DFT results

PBE run on LiGdOS (P4/nmm), -1% biaxial strain in the (001) plane finished: atomic volume = 16.0 Å³/atom
PBE run on LiNbO3-type ZnGeO3 (R3c) finished: atomic volume = 10.0 Å³/atom
GW (G0W0@PBE) run on rutile SnO2 (P4_2/mnm, no. 136) finished: calculated minimum direct band gap = 1.907 eV; vs measured: band gap = 3.5 eV (n-type electrode)
PBEsol run on Sr2TiRuO6 (I4/m), +3% uniaxial strain along [001] finished: a-axis length = 5.458 Å, lattice parameter c = 8.055 Å, crystallographic density Dx = 5.816 g/cm^3, average nearest-neighbor distance = 2.090 Å, shortest bond length from O to its first coordination sphere = 1.931 Å, longest O bond length in the first coordination shell = 2.016 Å
PBEsol run on InCu7O4 (C2/m), +2.25% biaxial strain in the (001) plane (remark: without LO-TO splitting) finished: highest-frequency Γ mode without LO–TO splitting = 646 1/cm
PBEsol run on Cu2ZnHfSe4 (I-4), -2% uniaxial strain along [001] finished: electron effective mass m* = 0.54 m_0
PBEsol run on In2Ga3AlN6 (Cm, no. 8) finished: calculated minimum direct band gap = 1.024 eV
PBE run on La2SO6 (C2/c, no. 15), -0.8% isotropic strain within the (010) plane finished: atomic volume = 13.9 Å³/atom
PBE run on InI, sheet, -0.5% uniaxial strain in its plane, at right angles to a shortest lattice vector (remark: doubtful) finished: electron effective mass m* = 0.24 m_0
PBE run on Hf2S3O (P2_1, no. 4), -1.2% isotropic strain within the (001) plane finished: a-axis length = 5.774 Å, b lattice parameter = 5.911 Å, lattice parameter c = 6.663 Å, crystallographic density Dx = 6.882 g/cm^3, average nearest-neighbor distance = 2.293 Å, shortest bond length from O to its first coordination sphere = 2.093 Å
optB88-vdW run on L12 NbRu3, at 7.5 gigapascals finished: near-Fermi-level density of states (DOS, window half-width ≈ 0.2 eV) = 1.106 states/eV per atom, average electron speed at the Fermi level = 4.966 10⁵ m/s, Hill shear modulus = 139.0 GPa, polycrystalline Young's modulus (Hill) = 361.7 GPa, single-crystal elastic constant C11 = 422.8 GPa, single-crystal elastic constant C12 = 242.3 GPa
rigid-ion Morse (force field) run on Sr2TiSnO6 (I4/m, no. 87), (001) biaxial strain, ε∥ = +1%, ε⊥ = 0 (remark: doubtful) finished: strain energy = 2.876 meV per atom, mean in-plane stress σ∥ (positive = tensile) = 3.516 GPa
MACE-MPA-0 (machine-learned potential) run on MgZnHf2O6 (R3, no. 146) finished: single-crystal elastic constant C44 = 40.90 GPa, polycrystalline Poisson's ratio ν (Hill average) = 0.339, aggregate compressional wave velocity VP = 5.385 km/s, transverse acoustic velocity vT in polycrystalline form = 2.660 km/s, θD^el = 389.9 K
PBE run on MoReS4, nanosheet, ε_biax = +2.4% in plane finished: average nearest-neighbor distance = 2.397 Å, vertical height h between the lowest and highest atoms = 3.126 Å, shortest bond length from Mo to its first coordination sphere = 2.406 Å, longest Mo bond length in the first coordination shell = 2.472 Å
PBE0 run on WMo3Se8 (P-6m2, no. 187), under +1.5% shear between [0001] and [11-20] finished: calculated band-gap energy = 1.85 eV
PBE run on GeSiO4 (Cc, no. 9) finished: calculated minimum direct band gap = 4.330 eV
PBE+U run on ScBi2FeO6 (R3, no. 146), +2% isotropic strain within the (0001) plane finished: net magnetic moment μ = 0.50 μB per atom
PET-OMAD-S (machine-learned potential) run on ZrSnSe4, nanosheet, ε_biax = +1.6% in plane finished: strain energy = 4.374 meV per atom, mean in-plane stress (σxx + σyy)/2 (negative in compression) = 1.019 N/m
revTPSS run on VHfS2Se2 (P-3m1) finished: net magnetic moment μ = 0.19 μB per atom
PBEsol run on fluorite-type PtAl2 (Fm-3m, no. 225) (remark: without LO-TO splitting) finished: highest-frequency Γ mode without LO–TO splitting = 299 1/cm
SevenNet-0 (machine-learned potential) run on CdZnSSe (P3m1, no. 156), -2.4% isotropic strain within the (0001) plane finished: atomic volume = 24.1 Å³/atom
PBE0 run on Ge2ScGaS5 (P3m1) finished: calculated minimum direct band gap = 1.929 eV
LDA run on GaBP2 (P-6m2, no. 187) (remark: without LO-TO splitting) finished: highest-frequency Γ mode without LO–TO splitting = 614 1/cm
GFN1-xTB (tight binding) run on GeC7 (P-43m), -1% biaxial strain in the (001) plane finished: atomic volume = 7.0 Å³/atom